Calculations on BeZn₄S₅ (I4̄) with DFT (r2SCAN) yield a calculated density of 3.88 g/cm3, an energy above the convex hull of competing phases of 9 meV per atom and an E_coh of 3.45 eV per atom. Calculations on hydrogen in an interstitial position (Hᵢ) in Zn₄MgTe₅ (P3m1) with r²SCAN+rVV10 yield a binding energy of an extra hydrogen atom to the host lattice of -1.79 eV, a relaxation volume of one H interstitial of 0.7 Å^3 and a ΔM_tot of the cell on adding one H atom of 1 μB.